According to ωB97X-D3(BJ), an intermediate of the gas-phase ligand exchange Ni(Me-amd)2 + AlH3 → NiH(Me-amd) + AlH2(Me-amd) (singlet, with both the old and the new bonds; Me-amd: N,N'-dimethylacetamidinate) (remark: spin-contaminated) has a length of the Ni–N bond that is cleaved in the reaction of 1.90 Å, a Mayer bond order (MBO) of the Ni–N bond cleaved during the reaction of 0.60, a length of the Al–H bond that is cleaved in the reaction of 1.75 Å, a Mayer bond order (MBO) of the Al–H bond cleaved during the reaction of 0.46, a Ni-H internuclear distance for the bond formed in going from reactants to products of 1.54 Å and a Ni–H Mayer BO (bond made in the reaction) of 0.55.
According to a collision-limit estimate on ωB97M(2)//PBE0-D3(BJ), the gas-phase reaction TaF5(PH3) → TaF5 + PH3 (remark: not checked against measurements) has a log10 of an upper bound on the high-pressure rate constant in s⁻¹ at 200 °C of 10.3, a log10 of an upper bound on the high-pressure rate constant in s⁻¹ at 300 °C of 11.4 and a log10 of an upper bound on the high-pressure rate constant in s⁻¹ at 400 °C of 12.2.
According to LAK with a full core hole on r²SCAN geometries, an O atom (neighbours Ga at 1.85 Å (which has 4 O), Ga at 1.92 Å (4 O), Ga at 1.94 Å (5 O)) in amorphous oxide of In and Ga in the atomic ratio 1:2 (melt-quench model no. 6, without defects, 1 eV smearing, energy calibration from the experimental ZnO peak position) (remark: such values missed their lab check; a learned potential made the glass) has an O K-edge onset energy (σ = 0.25 Mb) of 532.66 eV, an O K-edge XAS centroid (528–548 eV) of 539.00 eV, an O K-edge XAS peak position (1st of 4 peaks) of 534.2 eV, an energy of the 2nd of 4 peaks in the O K-edge XANES of 537.9 eV, an E_peak (O K-edge absorption, peak 3 of 4) of 542.0 eV and a 4th peak energy in O K-XANES (of 4 peaks) of 544.0 eV.
According to r²SCAN+rVV10, the reaction Si-Si + HCl → Si-Cl + H-Si of one molecule with one Si-Si bond in Si-rich a-SiN:H with 13 at.% H (Si52N56H16 model) (at one 2.41 Å bond picked as typical, with the attacked Si bonded to 1 H, 2 N and 1 Si, and the leaving Si to 3 N and 1 Si at angles of 107°, 110° and 111° to the bond, with the molecule beside it, before it reacts) (remark: the glass is a bond-switching model) has a distance of the leaving Si from the Si under attack of 2.44 Å, a distance between the attacked Si and the Cl of the molecule of 2.70 Å, a distance between the Cl of the molecule and the transferred H of 1.35 Å and an interatomic distance between the departing Si and the migrating H of 3.69 Å.
At the LAK + defect scattering theory level, O in an interstitial position (O_{i}) in Pd2Al3 [P-3m1] (displacing one Pd atom from its lattice site) (remark: not checked against measurements; less reliable, as a host atom has left its site) shows an average residual resistivity per at.% over crystal directions, dilute limit of 28.7 μΩ cm per at.%.
At the HSE06-D3(BJ) on r²SCAN+rVV10 geometries level, one N atom on free-standing monolayer h-BN with a 21.8° tilt grain boundary of pentagons and heptagons containing B–B bonds (as landed from below on the face-asymmetric relaxed defect (upper side defined)) (remark: the gap may be that of the cell's other boundary) shows a calculated gap between the highest occupied and lowest unoccupied states at Γ for a sheet supercell of 96 atoms of 2.39 eV.
According to rev-vdW-DF2 with HSE06 band edges, Zn in an interstitial position (Zn_{i}) in BiSbTe3 [P2/m] (chemically ordered alloy, elemental reservoirs (Δμi = 0 for all species)) (remark: an unsure finite-size correction; a lower state may be missing; not checked against measurements) has a formation energy ΔEf with the Fermi level at the center of the bandgap of 0.35 eV and a q minimizing the formation energy E_f(q) at EF = Eg/2 above the VBM of 2 e.
At the DD-PBE0 on HSE06 geometries level, a Ni–Sn defect pair (Ni_{i}–Sn_{Si}) in Si (q = +1, S = 1/2, approximate Cs symmetry) (remark: sensitive to the k-mesh) shows a total spin population on the Ni atoms of 0.17 electrons, a total spin population on the Si atoms of 0.76 electrons and a total spin population on the Sn atoms of 0.07 electrons.
At the r²SCAN+rVV10 level, one HCl molecule in TiSi2O6 in the amorphous state (at one cell's bottleneck, in a ring of 1 Ti, 7 Si and 8 O atoms, centred 1.75 Å from the nearest atom of the undisturbed glass, closest contact H to O 1.73 Å, at the transition state) (remark: a learned potential made the glass; for the intact gas, which may also react with the glass) shows a harmonic vibrational frequency of the guest's highest mode with the glass atoms frozen of 2620 cm^-1, a 2nd highest harmonic frequency from the guest-only partial Hessian of 680 cm^-1, a 3rd highest harmonic eigenfrequency of the guest with the glass immobilised of 380 cm^-1, an ω_harm of the guest (4th highest mode, fixed host) of 250 cm^-1 and an ω_harm of the guest (5th highest mode, fixed host) of 220 cm^-1.
At the ωB97M-V//ωB97X-D3(BJ) level, the gas-phase dissociation PtMe3(NH2)⁺ → PtMe3⁺ + NH2 (remark: not checked against measurements) shows a dissociation energy at 0 K of 1.48 eV.
According to harmonic transition-state theory on RPBE//rev-vdW-DF2, the reaction Ir(acac)3* → Ir(acac)2* + acac* on Ir(111) precovered with 15.5 Zn per nm² (1.61 nm² cell, acac: acetylacetonate) (remark: may be too fast, as any rise to the separated fragments isn't counted; the reactant is unbound in this method, so this means little) has a log10 kf(200 °C) in s⁻¹ of -24.8, a log10 kf(300 °C) in s⁻¹ of -18.4 and a log10 kf(400 °C) in s⁻¹ of -13.9.
According to r²SCAN ΔSCF on r²SCAN+rVV10 geometries, a C atom (in C2H6ClSi; bonded to 3 H and Si; one of 2 alike) of reacted SiMe2Cl2 (split into C2H6ClSi (on O) and Cl (on Hf)) on am-HfO2 with a surface OH concentration of 6.7 per nm² (at a coverage of 0.84/nm²) (remark: its lab check passed, but had no case like this; one small patch, and a learned potential made the glass; other products may be lower) has a C 1s binding energy (referenced to the vacuum level of the adsorbate-free surface, calibrated to one measured line) of 288.80 eV.
According to binary-encounter-Bethe (BEB) theory on Hartree-Fock orbitals with an ωB97M-V threshold, gaseous Pb(OH)3 (name: trihydroxolead) (remark: this method missed its lab check; too low, as an outer core shell is left out) has a peak electron-impact TICS of 8.61 Å².
At the RPBE//rev-vdW-DF2 level, the reaction WBr5(g) + 5/2 chd(g) → W(s) + 5/2 C6H6(g) + 5 HBr(g) (chd: 1,3-cyclohexadiene) (remark: this method missed its lab check, putting depositions too far uphill) shows an electronic reaction energy ΔEr of 0.10 eV, a free energy of reaction, ΔGr, at 200 °C and a partial pressure of 1 bar for each gas of -2.85 eV, a free energy of reaction, ΔGr, at 300 °C and a partial pressure of 1 bar for each gas of -3.35 eV and a free energy of reaction, ΔGr, at 400 °C and a partial pressure of 1 bar for each gas of -3.85 eV.
At the one-shot HSE06 on r²SCAN+rVV10 orbitals and geometries level, a free-standing (-111) slab of monoclinic (P21/c) ZrO2 with 6 cation layers (bare faces, Al/F codoping (1 Al replacing Zr, 1 F replacing O) per 44 Å², in the outermost cation layer) (remark: not checked against measurements; the k-mesh can miss a band edge) shows an IE (dopant-side face) of 7.61 eV, an ionization energy at the surface far from the dopants of 7.59 eV, a χ (dopant-side surface) of 2.49 eV, an E_vac − E_CBM at the far surface of 2.48 eV and a calculated electronic band gap (counting any surface states) of 5.11 eV.
At the RPBE level, Al substituting for Mo at the coincidence interface of tetragonal MoSi2(110) with O-terminated α-quartz SiO2(0001) (1 solute per 1.59 nm², 9:7 surface unit cell match, twist angle 19°, SiO2 strain 4.4% and 4%) (remark: not checked against measurements; an idealized interface, with no sites tried inside the SiO2; the partner has distorted) shows an energy of the solute at its most stable segregation site minus that on a substitutional site in bulk MoSi2 of -4.30 eV.
At the r2SCAN level, an As dangling bond (backed by two Ga) with added OH near the interface of Al2O3 on As-terminated GaAs(001) (depth 0.7 Å in the GaAs, upper As-terminated (001) face against Al2O3, interface 1) (remark: one site in one model; the passivant doesn't stay bonded at the defect; the defect moves or rebonds away from this site; this method missed its lab check) shows an O-H bond distance, charge state 0 of 0.962 Å, a harmonic O–H stretching wavenumber in charge state 0 of 3765 cm^-1, an anharmonically corrected O-H stretching frequency, q = 0 of 3567 cm^-1, a harmonic O–deuterium stretch wavenumber, q = 0 of 2741 cm^-1 and an anharmonic O-D stretch wavenumber at charge state 0 of 2636 cm^-1.
At the r²SCAN+rVV10 level, the reaction O-Si(SiCl3)Cl2* + NH3 → O-SiCl2(NH2)* + SiHCl3 (co-reactant's ligand exchange; following O-H* + Si2Cl6 → O-Si(SiCl3)Cl2* + HCl; the grafted Si is bonded to one O of the surface; SiCl3 = trichlorosilyl) on α-cristobalite SiO2(101) with 4.9 single silanols per nm² (1.63 nm² cell) (remark: this method missed its lab check on barriers) shows a ΔE‡ relative to the adsorbed reactants of 1.18 eV, a transition-state energy relative to the separated reactants of 0.47 eV and a reverse barrier from the adsorbed products of 1.51 eV.
At the RPBE on r²SCAN geometries level, vacancy-assisted Li migration in Ti3SiC2 [P63/mmc] (on the Si sublattice, in a pair with one Si vacancy) (remark: not checked against measurements) shows a solute–vacancy binding energy (positive = attractive) of -0.02 eV.
According to PBEsol + non-self-consistent spin-orbit coupling on rescaled r²SCAN geometries, a free-standing [100] nanowire (d = 1.17 nm) of PtSi [Pnma] (40-atom Pt20Si20 repeat unit) (remark: partly reconstructed from the ideal cut) has a density of states at the Fermi level of 0.420 states/(eV atom).
According to PBEsol, the band of the antisymmetric C-H stretch of CH2 bonded to C and Zn (mixed with the antisymmetric C-H stretch of CH3 bonded to C; one mode per cell) at the reacting site after the step O-SiMe3* + ZnEt2 → O-ZnEt* + SiMe3Et (earlier: SiMe3(NMe2) binds at O-H and loses NMe2 as HNMe2) on hydroxylated α-Al2O3(0001) slab bearing 15.3 bridging OH per square nanometer of surface (slab model with a cell area of 1.4 nm²) (remark: such values missed their lab check in r2SCAN+rVV10; another conformer than in r2SCAN+rVV10; the product may have lower forms) has a harmonic vibrational frequency of 3001 cm^-1.
According to r2SCAN, a Zn vacancy with added H near the interface of amorphous Al2O3 on ZnO(11-20) (within ZnO, 2.3 Å from interface no. 1) (remark: one site in one model; shallow levels aren't counted) has an energetically favoured charge state with EF at the top of the ZnO valence band of 0.00 e and a stable charge state at the CBM of ZnO of -1 e.
According to HSE06, a Cd–Al defect pair (Cd_{Ga}–Al_{Ga}) in GaN (charge 0, spin 1/2, about Cs symmetry, nucleus: Ga with 4 N at 1.94 to 1.95 Å, 3.52 Å from the atom with the most spin) (remark: the isotropic part lacks core polarization) has an A_iso(⁶⁹Ga) of -14.6 MHz and an anisotropic part (A∥ − a_iso)/2 of the ⁶⁹Ga hyperfine interaction of 0.40 MHz.
At the r²SCAN+rVV10 level, the band of the bend of OH bonded to Si (mixed with the antisymmetric Si-N stretch of NH bonded to two Si; Si-O stretch of OH bonded to Si; 9 modes per cell) on β-Si3N4(0001) with OH and NH coverages of 6.0 and 6.0 nm⁻² (slab model with a cell area of 1.5 nm²) (remark: such values missed their lab check in r2SCAN+rVV10) shows a lowest harmonic frequency in the band of 990 cm^-1, a position of the band's highest-lying mode in the harmonic approximation of 1017 cm^-1, a band position in the harmonic approximation with the electric vector perpendicular to the surface of 1017 cm^-1 and a harmonic vibrational wavenumber for polarisation in the surface plane of 990 cm^-1.